compound; symmetry; case; theory; result
theta-Al2O3; -; Si incorporated on the Al sublattice paired with an O vacancy (Si_Al–V_O), charge 0, at a 3-fold site of O, C1 symmetry; PBEsol at r2SCAN's lattice; mean distance from Si to 3 O neighbours (for the defect's Si) 1.738 Å
cubic Y2O3; Ia-3, no. 206; Ge incorporated on the Y sublattice paired with Si incorporated on the Y sublattice (Ge_Y–Si_Y), charge -2, C1 symmetry; DFT (r2SCAN); "mean distance from Si to 3 O neighbours (for the defect's Si) 1.678 Å; net spin moment 0 μB"
HfSiO4; I41/amd; Si on Hf's site next to Y on Hf's site, charge -2, C1 symmetry; HSE06 at r2SCAN's lattice; mean distance from Si to 3 O neighbours (for the defect's Si) 1.724 Å
monoclinic ZrO2; P2_1/c, no. 14; Hf incorporated on the Zr sublattice paired with Si incorporated on the Zr sublattice (Hf_Zr–Si_Zr), charge -1, C1 symmetry; PBEsol at r2SCAN's lattice; mean distance from Si to 3 O neighbours (for the defect's Si) 1.693 Å